Simulation summary

According to PET-OMat-S (machine-learned potential), ordered Ta0.5Nb0.5Ru (P4mm) ((110)-plane biaxial strain: +4.5%, cell clamped out of plane) has an E_strained − E_unstrained of 88.94 meV/atom and a mean biaxial stress (tension positive) of 17.54 GPa. According to r2SCAN meta-GGA, ScIn2YN4 (P3m1) (+1.5% biaxial strain in the (11-20) plane) has an E_strained − E_unstrained of 3.472 meV/atom and a mean biaxial stress (tension positive) of 2.486 GPa.